DFT results

According to PBEsol, the band of the antisymmetric C-H stretch of CH3 bonded to Si (6 modes per cell) at the reacting site after the step Si-H* + SiMe3(NMe2) → Si-SiMe3* + HNMe2 on Si(100)-(2×1), with one H on each dimer atom (1.2 nm² cell) (remark: the product may have lower forms) has an intensity-weighted centroid of the harmonic frequencies of 3033 1/cm.